| Compound | Space group | Functional | Film's extinction coefficient k at 248 nm | Film's refractive index n at 248 nm |
|---|---|---|---|---|
| tetragonal AlInNa₂Te₄ | I4̄, no. 82 | r2SCAN+rVV10 with the gap of HSE06, with independent particles | 1.65 | 2.82 |
| C₂SnTi₃ MAX phase | P6₃/mmc, no. 194 | r2SCAN, with independent particles | 2.63 | 2.05 |
| trigonal H₆HfSc₂ | P3̄m1, no. 164 | r2SCAN+D4, with independent particles | 1.51 | 1.68 |
| monoclinic Pd₂S₃Se | P2₁, no. 4 | r2SCAN with the gap of HSE06, with independent particles | 1.53 | 1.90 |
| monoclinic IrNbO₁₆Ti₆ | C2, no. 5 | r2SCAN+U with the gap of HSE06, with independent particles | 1.26 | 3.06 |
| orthorhombic O₄SnTi | Cmmm, no. 65 | r2SCAN with the gap of HSE06, with independent particles | 0.51 | 3.22 |
| monoclinic BaHf₂KPb₂S₁₂TaTi | Pm, no. 6 | r2SCAN with the gap of HSE06, with independent particles | 1.59 | 2.71 |
| Li2BeSnTe4 | Pm | r2SCAN+rVV10, with independent particles | 2.14 | 2.36 |